First-principles data

PBEsol predicts that Mo impurity at the fcc Ir Σ9 (221)[1-10] symmetric tilt GB (areal solute density 1.13 atoms/nm²) (remark: the same calculation in r2SCAN missed its lab check) has a segregation energy at the most favorable segregation site, referenced to the lowest-energy bulk Ir site (negative means segregation is favorable) of -0.19 eV. PBEsol gives Sn diffusion along the coincidence interface of Ir(111) with Ti-terminated TiN(111) (matched at 16:13 surface cells, rotated by 13.9°, TiN strained by 0.8% and 0.8%) (remark: the same calculation in r2SCAN missed its lab check; an idealized interface; metastable, as the host can rebuild around the defect) a ΔE for moving the solute from its most stable bulk Ir site to the segregation site (negative = downhill) of -0.38 eV.